{"formula": "C20H8F2Mn2O8S2", "sg": "P-1", "xc": "HSE06", "theoretical electronic band gap [eV]": 3.2}
{"formula": "γ-molybdenum monocarbide", "xc": "HSE03", "theoretical electronic band gap [eV]": 0.0, "experiment": "MoC (phase not stated): band gap = 0 eV (a metal, no gap)"}
{"formula": "Hg2ZnSeTe2", "sg": "P3m1", "case": "at 2 GPa", "xc": "HSE06", "theoretical electronic band gap [eV]": 0.2}
{"formula": "Bi3SbSeTe5", "sg": "#6", "case": "(001) in-plane biaxial strain of +1%, no out-of-plane cell relaxation", "xc": "PBEsol+D3(BJ)", "theoretical electronic band gap [eV]": 0.2}
{"formula": "LiCuZnHfS4", "sg": "#16", "case": "[010] axis strained uniaxially by +1%", "xc": "r2SCAN0", "theoretical electronic band gap [eV]": 3.4}
{"formula": "LaY2B6", "sg": "#166", "xc": "HSE06", "theoretical electronic band gap [eV]": 0.0}
{"formula": "Ag5Ni3", "sg": "#38", "xc": "r2SCAN", "theoretical electronic band gap [eV]": 0.0}
{"formula": "ordered Si0.375Ge0.625O2", "sg": "#1", "case": "at a pressure of 6 GPa", "xc": "HSE06", "theoretical electronic band gap [eV]": 6.2}
{"formula": "Cs2HfBr5I", "sg": "#107", "xc": "sX-LDA", "theoretical electronic band gap [eV]": 3.3}
{"formula": "Li4OBr2", "sg": "#139", "case": "+1% equibiaxial strain in (110)", "xc": "HSE06", "theoretical electronic band gap [eV]": 6.0}
{"formula": "zinc-blende cadmium selenide", "case": "+2.4% equibiaxial strain in (110)", "xc": "mBEEF", "theoretical electronic band gap [eV]": 1.0, "experiment": "unstrained CdSe (zincblende, F-43m): band gap = 1.7 eV (300 K)"}
{"formula": "magnesium metastannate", "sg": "#63", "xc": "PBEsol", "theoretical electronic band gap [eV]": 2.0, "experiment": "MgSnO3 (phase not stated): optical gap = 3.38 eV (film, direct allowed, spray-deposited from 1:1 Mg:Sn solution, annealed at 500 C, Tauc plot)"}
{"formula": "C9H5N", "sg": "#2", "case": "+0.75% equibiaxial strain in (001)", "xc": "LC-ωPBE", "theoretical electronic band gap [eV]": 9.1}
{"formula": "ZnHfO3", "sg": "#161", "xc": "CAM-B3LYP", "theoretical electronic band gap [eV]": 8.5}
{"formula": "SrPtCuGa2", "sg": "#129", "case": "(001) in-plane biaxial strain of +1.5%, no out-of-plane cell relaxation", "xc": "HSE06", "theoretical electronic band gap [eV]": 0.0}
{"formula": "O1-nickel dioxide", "case": "[0001] axis strained uniaxially by -3%", "xc": "DD-r2SCANH", "theoretical electronic band gap [eV]": 2.3}
{"formula": "Sc2NbVO8", "sg": "#38", "xc": "HSE06", "theoretical electronic band gap [eV]": 4.8}
{"formula": "Hf5PbSe8", "sg": "C2/m", "xc": "r2SCAN", "theoretical electronic band gap [eV]": 0.0}
{"formula": "In2Cu2Hf2Se5S", "sg": "Pm", "case": "-1.5% uniaxial strain along [100]", "xc": "SOGGA", "theoretical electronic band gap [eV]": 0.3}
{"formula": "ilmenite-type zinc metasilicate", "case": "uniaxially strained by +3.6% along [0001], zero transverse strain", "xc": "LAK", "theoretical electronic band gap [eV]": 4.4}
{"formula": "Hf2Ag", "sg": "Cmmm", "xc": "r2SCAN", "theoretical electronic band gap [eV]": 0.0}
{"formula": "Zn5Ir6Al", "sg": "#71", "case": "uniaxially strained by +2% along [100], zero transverse strain", "xc": "PBEsol", "theoretical electronic band gap [eV]": 0.0}
{"formula": "Mg5CdS2Se4", "sg": "#1", "xc": "HSE06", "theoretical electronic band gap [eV]": 3.4}
{"formula": "HfSeTe", "sg": "#24", "xc": "GW (G0W0@PBEsol)", "theoretical electronic band gap [eV]": 2.4}